{"formula": "AuGa", "case": "(001)-oriented film, roughly 13 Å in thickness, outermost Ga sites occupied by Al", "xc": "GGA-PBEsol", "electronic DOS in a window of about ±0.2 eV centered on the Fermi energy [states/eV per atom]": 0.343}
{"formula": "C40 VSi2", "sg": "P6422", "xc": "r²SCAN", "electronic DOS in a window of about ±0.2 eV centered on the Fermi energy [states/eV per atom]": 0.556}
{"formula": "W2GeSi3", "sg": "Cmmm", "case": "(010) surface, 11.9 Å film", "xc": "GGA-PBE", "electronic DOS in a window of about ±0.2 eV centered on the Fermi energy [states/eV per atom]": 0.460}
{"formula": "ordered W0.5Mo0.5", "case": "(100)-oriented film, roughly 8 Å in thickness, outermost Mo sites occupied by Nb", "xc": "GGA-PBEsol", "electronic DOS in a window of about ±0.2 eV centered on the Fermi energy [states/eV per atom]": 1.131}
{"formula": "BaAl4", "sg": "I4/mmm, tetragonal", "case": "(100) slab, 13.6 Å slab", "xc": "GGA-PBEsol", "electronic DOS in a window of about ±0.2 eV centered on the Fermi energy [states/eV per atom]": 0.365}
{"formula": "CoCu", "sg": "R-3m, rhombohedral", "xc": "GGA-PBEsol", "electronic DOS in a window of about ±0.2 eV centered on the Fermi energy [states/eV per atom]": 0.971, "average band velocity magnitude at EF [10⁵ m/s]": 3.450, "spin polarization near the Fermi level [%]": -64.87, "maximum local spin moment [Bohr magnetons]": 1.619}
{"formula": "HfZrC2", "sg": "P4/mmm", "case": "(110) surface, 9.2 Å film", "xc": "rev-vdW-DF2", "electronic DOS in a window of about ±0.2 eV centered on the Fermi energy [states/eV per atom]": 0.174}
{"formula": "ordered PtGe0.5Si0.5", "case": "(100)-oriented film, roughly 7 angstroms thick, using the ordered phase's crystallographic axes, outermost germanium atoms replaced by lead", "xc": "GGA-PBE", "electronic DOS in a window of about ±0.2 eV centered on the Fermi energy [states/eV per atom]": 0.389}
{"formula": "alpha-Ti", "sg": "P6_3/mmc, hexagonal", "case": "(11-20) slab, 10.3 Å slab", "xc": "AM05", "remark": "doubtful", "electronic DOS in a window of about ±0.2 eV centered on the Fermi energy [states/eV per atom]": 1.159}
{"formula": "RuIr", "sg": "P-6m2, hexagonal", "case": "(11-20) slab, 8.1 Å slab", "xc": "GGA-PBE", "electronic DOS in a window of about ±0.2 eV centered on the Fermi energy [states/eV per atom]": 1.511}
{"formula": "YMoSe3", "sg": "P3m1, trigonal", "case": "free-standing 2D crystal, 2L", "xc": "PBE+rVV10L", "electronic DOS in a window of about ±0.2 eV centered on the Fermi energy [states/eV per atom]": 0.476, "spin polarization near the Fermi level [%]": 8.31, "maximum local spin moment [Bohr magnetons]": 1.127}
{"formula": "ordered Ta0.5Nb0.5C", "sg": "R-3m, rhombohedral", "case": "(11-20) slab, 4.7 Å slab", "xc": "DFT-LDA", "electronic DOS in a window of about ±0.2 eV centered on the Fermi energy [states/eV per atom]": 0.619}
{"formula": "TiMo", "sg": "C2/m", "case": "(110) surface, 3.9 Å film", "xc": "GGA-PBE", "electronic DOS in a window of about ±0.2 eV centered on the Fermi energy [states/eV per atom]": 0.874}
{"formula": "NbP", "sg": "P-6m2, hexagonal", "case": "(11-20) slab, 8.3 Å slab", "xc": "GGA-PBE", "electronic DOS in a window of about ±0.2 eV centered on the Fermi energy [states/eV per atom]": 0.548}
{"formula": "lautite (CuAsS)", "sg": "Pnma", "case": "(001) surface, 5.5 Å film", "xc": "r²SCAN", "electronic DOS in a window of about ±0.2 eV centered on the Fermi energy [states/eV per atom]": 0.305}
{"formula": "AgAl", "sg": "R-3m", "case": "(10-11) surface, 5.1 Å film", "xc": "r²SCAN", "remark": "doubtful", "electronic DOS in a window of about ±0.2 eV centered on the Fermi energy [states/eV per atom]": 0.325}